At the PBEsol on r2SCAN+rVV10 geometries level, an M-phase (P21/c) ZrO2 (011) film with 8 layers of metal ions and vacuum on both sides (NH3 coverage of 3 per 38 Å² on each side) (remark: not checked against measurements) shows a surface formation energy (mean of both faces, relative to the crystal and free NH3 at 0 K) of 0.25 J/m2, an energy above the monoclinic bulk (space group P21/c), with NH3 referenced to the free molecule at 0 K of 73.4 meV per cation and a ΔE_ads per NH3 vs. the bare slab (exothermic if negative) of -0.980 eV.

According to PBEsol on r2SCAN+rVV10 geometries, an M-phase (P21/c) HfO2 (011) film with 8 layers of metal ions and vacuum on both sides (HCl coverage of 3 per 37 Å² on each side) (remark: not checked against measurements) has a surface formation energy (mean of both faces, relative to the crystal and free HCl at 0 K) of -0.25 J/m2, an energy above the monoclinic bulk (space group P21/c), with HCl referenced to the free molecule at 0 K of -73.4 meV per cation and a ΔE_ads per HCl vs. the bare slab (exothermic if negative) of -1.463 eV.